| Compound | Space group | Functional | Result |
|---|---|---|---|
| K3NaAu2As2 | Pm | HSE06 | mean distance from K to its 15 nearest neighbours 3.671 Å |
| CsK2NaAu2As2 | Pm | HSE06 | mean distance from K to its 15 nearest neighbours 3.770 Å; mean distance from Cs to its 15 nearest neighbours 3.825 Å |